DFT results

With r2SCAN+rVV10, we obtain for (3-aminopropyl)triethoxysilane adsorbed on α-cristobalite SiO2(101) with 4.9 single silanols per nm² (adsorbed without dissociation, 0.61/nm²) a deformation energy of the surface of 0.39 eV, a deformation energy of the adsorbate of 0.12 eV, an interaction energy of the deformed adsorbate and surface of -2.11 eV and a nonlocal dispersion contribution to the adsorption energy of -0.52 eV.
Calculations on ClF₃ on H-covered Ru(0001) (θ_H = 1 ML, fcc hollows) (adsorbed without dissociation, 0.99/nm²) with r2SCAN+rVV10 (remark: at best metastable, as a reacted form is lower in r2SCAN+rVV10) yield a deformation energy of the surface of 0.02 eV, a deformation energy of the adsorbate of 0.18 eV, an interaction energy of the deformed adsorbate and surface of -0.70 eV, a nonlocal dispersion contribution to the adsorption energy of -0.25 eV, a zero-point vibrational energy difference upon adsorption of -0.02 eV and a highest normal-mode wavenumber of the adsorbate in the harmonic approximation of 587 cm-1.
Calculations on EtOH adsorbed on amorphous Si2N2O with 1.7 NH2, 3.4 OH and 3.4 NH per nm² (adsorbed without dissociation, 0.85/nm²) with r2SCAN+rVV10 (remark: one small patch, and a learned potential made the glass; the surface is metastable, as it has a lower form) yield a deformation energy of the surface of 0.15 eV, a deformation energy of the adsorbate of 0.02 eV, an interaction energy of the deformed adsorbate and surface of -1.12 eV and a nonlocal dispersion contribution to the adsorption energy of -0.20 eV.
Calculations on adsorption of SiCl₄ on fluorinated wurtzite ZnO(0001) carrying 5.6 bridging F per square nanometre (adsorbed without dissociation, 0.92/nm²) with r2SCAN+rVV10 (remark: the slab has an unscreened polarization field; at best metastable, as a reacted form is lower in r2SCAN+rVV10; a bond of the surface opens) yield a deformation energy of the surface of 1.68 eV, a deformation energy of the adsorbate of 2.50 eV, an interaction energy of the deformed adsorbate and surface of -5.62 eV, a nonlocal dispersion contribution to the adsorption energy of -0.50 eV, a zero-point vibrational energy difference upon adsorption of 0.03 eV and a highest normal-mode wavenumber of the adsorbate in the harmonic approximation of 792 cm-1.
With r2SCAN+rVV10, we obtain for Ta(NtBu)(NEt2)3 adsorbed on amorphous Si3N4 with 4.3 NH2 and 4.3 NH per nm² (adsorbed without dissociation, 0.43/nm²) (remark: one small patch, and a learned potential made the glass; the surface is metastable, as it has a lower form) a deformation energy of the surface of 0.06 eV, a deformation energy of the adsorbate of 0.09 eV, an interaction energy of the deformed adsorbate and surface of -1.36 eV and a nonlocal dispersion contribution to the adsorption energy of -0.93 eV.
Calculations on C₂H₆ on clean monoclinic HfO₂(1̄11) (adsorbed without dissociation, 0.76/nm²) with r2SCAN+rVV10 yield a deformation energy of the surface of 0.03 eV, a deformation energy of the adsorbate of 0.04 eV, an interaction energy of the deformed adsorbate and surface of -0.50 eV and a nonlocal dispersion contribution to the adsorption energy of -0.23 eV.
With r2SCAN+rVV10, we obtain for GaCl3 adsorbed on Si(100)-(2×1), with one Cl on each dimer atom (coverage 0.85 per nm², intact) a deformation energy of the surface of 0.03 eV, a deformation energy of the adsorbate of 0.05 eV, an interaction energy of the deformed adsorbate and surface of -0.49 eV, a nonlocal dispersion contribution to the adsorption energy of -0.25 eV, a zero-point vibrational energy difference upon adsorption of 0.01 eV and a highest normal-mode wavenumber of the adsorbate in the harmonic approximation of 451 cm-1.
Calculations on SF4 adsorbed on hydroxylated α-Al2O3(0001), with 15.3 bridging OH per nm² (coverage 0.73 per nm², intact) with r2SCAN+rVV10 yield a deformation energy of the surface of 0.13 eV, a deformation energy of the adsorbate of 0.13 eV, an interaction energy of the deformed adsorbate and surface of -1.06 eV, a nonlocal dispersion contribution to the adsorption energy of -0.26 eV, a zero-point vibrational energy difference upon adsorption of 0.02 eV and a highest normal-mode wavenumber of the adsorbate in the harmonic approximation of 821 cm-1.
Calculations on COS adsorbed on a bare NiSi(010) slab, Pnma convention with the shortest lattice constant along b (adsorbed without dissociation, 0.89/nm²) with r2SCAN+rVV10 (remark: the thin slab distorts; the surface is metastable, as it has a lower form) yield a deformation energy of the surface of 0.30 eV, a deformation energy of the adsorbate of 3.52 eV, an interaction energy of the deformed adsorbate and surface of -5.65 eV, a nonlocal dispersion contribution to the adsorption energy of -0.32 eV, a zero-point vibrational energy difference upon adsorption of 0.01 eV and a highest normal-mode wavenumber of the adsorbate in the harmonic approximation of 1143 cm-1.
Calculations on SF₆ adsorbate on non-crystalline InGaZnO₄ with an areal density of 6.9 OH groups per nm² (adsorbed without dissociation, 0.86/nm²) with r2SCAN+rVV10 (remark: one small patch, and a learned potential made the glass; the surface is metastable, as it has a lower form) yield a deformation energy of the surface of 0.00 eV, a deformation energy of the adsorbate of 0.01 eV, an interaction energy of the deformed adsorbate and surface of -0.42 eV and a nonlocal dispersion contribution to the adsorption energy of -0.27 eV.
Calculations on H₂O on H-covered Co(0001) (θ_H = 1 ML, fcc hollows) (adsorbed without dissociation, 1.19/nm²) with r2SCAN+rVV10 yield a deformation energy of the surface of 0.01 eV, a deformation energy of the adsorbate of 0.00 eV, an interaction energy of the deformed adsorbate and surface of -0.17 eV, a nonlocal dispersion contribution to the adsorption energy of -0.09 eV, a zero-point vibrational energy difference upon adsorption of 0.02 eV and a highest normal-mode wavenumber of the adsorbate in the harmonic approximation of 3881 cm-1.
With r2SCAN+rVV10, we obtain for hydroxylated anatase TiO₂(001) (4.7 terminal OH per nm²) with adsorbed ZrCl₄ (adsorbed without dissociation, 0.78/nm²) (remark: the real surface's reconstruction is left out) a deformation energy of the surface of 4.39 eV, a deformation energy of the adsorbate of 3.86 eV, an interaction energy of the deformed adsorbate and surface of -10.12 eV, a nonlocal dispersion contribution to the adsorption energy of -0.74 eV, a zero-point vibrational energy difference upon adsorption of 0.04 eV and a highest normal-mode wavenumber of the adsorbate in the harmonic approximation of 371 cm-1.
With r2SCAN+rVV10, we obtain for SiH3(NMe2) adsorbed on 4H-SiC(0001), with one OH on each top Si atom (adsorbed without dissociation, 1.02/nm²) (remark: an idealized termination) a deformation energy of the surface of 0.12 eV, a deformation energy of the adsorbate of 0.04 eV, an interaction energy of the deformed adsorbate and surface of -0.70 eV and a nonlocal dispersion contribution to the adsorption energy of -0.32 eV.
Calculations on pyridine adsorbed on hydroxylated β-Ga2O3(010), with 5.8 terminal OH and 5.8 bridging OH per nm² (adsorbed without dissociation, 0.73/nm²) with r2SCAN+rVV10 yield a deformation energy of the surface of 0.46 eV, a deformation energy of the adsorbate of 0.02 eV, an interaction energy of the deformed adsorbate and surface of -1.87 eV and a nonlocal dispersion contribution to the adsorption energy of -0.42 eV.
Calculations on AsH₃/graphene (freestanding) (adsorbed without dissociation, 0.77/nm²) with r2SCAN+rVV10 yield a deformation energy of the surface of 0.00 eV, a deformation energy of the adsorbate of 0.00 eV, an interaction energy of the deformed adsorbate and surface of -0.20 eV, a nonlocal dispersion contribution to the adsorption energy of -0.12 eV, a zero-point vibrational energy difference upon adsorption of 0.03 eV and a highest normal-mode wavenumber of the adsorbate in the harmonic approximation of 2194 cm-1.
Calculations on HNMe2 adsorbed on Si0.5Ge0.5(100), with OH on each dimer's Si and H on its Ge, on alternate sides of the row (adsorbed without dissociation, 0.82/nm²) with r2SCAN+rVV10 (remark: one random arrangement of the alloy) yield a deformation energy of the surface of 0.17 eV, a deformation energy of the adsorbate of 0.01 eV, an interaction energy of the deformed adsorbate and surface of -1.00 eV and a nonlocal dispersion contribution to the adsorption energy of -0.19 eV.